At the ωB97M-V//r²SCAN+rVV10 level, the reaction Al(SCH3)* + F* + CH3SH(g) → Al(SCH3)2* + HF(g) at a top Al atom (originally bonded to 3 O and 3 F) on (0001) surface of fluorinated α-Al2O3, 15.3 F atoms/nm² (periodic surface cell, 1.37 nm² in area) (remark: not checked against measurements; a state may be metastable) shows a ligand uptake energy (negative = exothermic) of 1.90 eV.
According to r²SCAN+rVV10, the reaction Hf(C2H5)* + F* + Zn(C2H5)2(g) → Hf(C2H5)2* + ZnF(C2H5)(g) at a top Hf atom (originally bonded to 6 F) on (-111) surface of HfF4 (periodic surface cell, 1.78 nm² in area) (remark: not checked against measurements) has a ligand uptake energy (negative = exothermic) of 1.14 eV.
According to rev-vdW-DF2//r²SCAN+rVV10, the reaction Co(NH3)* + NH3(g) → Co(NH3)2* at the added Co atom (originally bonded to 4 Cl) on CoCl2(10-14) carrying one additional CoCl2 formula unit (periodic surface cell, 1.49 nm² in area) (remark: not checked against measurements; its electronic state is in doubt) has a ligand uptake energy (negative = exothermic) of -0.85 eV.
At the RPBE//r²SCAN+rVV10 level, the reaction Si(hfac)3* + Hhfac(g) → Si(hfac)4* + H* (on O) at a top Si atom (originally bonded to 4 O) on a-SiO2, 1.4 free OH per square nanometre (periodic surface cell, 1.45 nm² in area) (remark: not checked against measurements; a state is an ion pair, not a neutral adsorbed molecule; a state may be metastable; another Si also takes a fifth neighbour, which the equation doesn't show; crowded by its periodic images; one patch of a glass that a learned potential made; the site is in a strained three-membered ring; the surface is metastable, as it has a lower form) shows a ligand uptake energy (negative = exothermic) of 1.41 eV.
According to rev-vdW-DF2//r²SCAN+rVV10, the reaction In(OH)* + F* + H2O(g) → In(OH)2* + HF(g) at a top In atom (originally bonded to 6 F) on (01-12) surface of InF3 (periodic surface cell, 1.17 nm² in area) (remark: not checked against measurements) has a ligand uptake energy (negative = exothermic) of 0.10 eV.
According to RPBE//r²SCAN+rVV10, the reaction Hf(NH2)2* + F* + NH3(g) → Hf(NH2)3* + HF(g) at a top Hf atom (originally bonded to 6 F; already out on the surface, 6.3 Å from its lattice site) on fluorinated monoclinic HfO2(-111), with 18.3 F per nm² (in a rebuilt form of the surface, 1.31 nm² cell) (remark: not checked against measurements; the surface has many rebuilt forms, and lower ones may exist; the surface is metastable, as it has a lower form) has a ligand uptake energy (negative = exothermic) of 0.87 eV.
At the RPBE//r²SCAN+rVV10 level, the reaction Pd(N2H4)* + N2H4(g) → Pd(N2H4)2* at a top Pd atom (originally bonded to 4 Cl) on α-PdCl2(110) (1.55 nm² cell) (remark: not checked against measurements) shows a ligand uptake energy (negative = exothermic) of -0.96 eV.
According to ωB97M-V//r²SCAN+rVV10, the reaction BaH* + F* + SiH4(g) → BaH2* + SiH3F(g) at a top Ba atom (originally bonded to 7 F) on (111) surface of BaF2 (periodic surface cell, 1.48 nm² in area) (remark: not checked against measurements) has a ligand uptake energy (negative = exothermic) of 1.30 eV.